Calculated properties

Task: estimate the DFT (PBEsol) result for tetragonal ordered InP0.4As0.2Sb0.4 in I-4m2, No. 119.
Answer: stiffness matrix element C44 31.94 GPa, Hill-averaged Poisson ratio 0.299, calculated Vickers hardness (empirical relation) 3.732 GPa, longitudinal wave speed cL in a polycrystal 4.000 km s⁻¹, speed of sound (shear waves, polycrystal) 2.142 km s⁻¹ and θD^el 230.7 K

Task: estimate the HSE06 hybrid DFT result for SrPbTi2O6 in Pmm2 (on the lattice of CaPbTi2O6).
Answer: average nearest-neighbor distance ⟨dNN⟩ 1.969 Å and ⟨dNN⟩ (Sr site, 8-fold coordination) 2.594 Å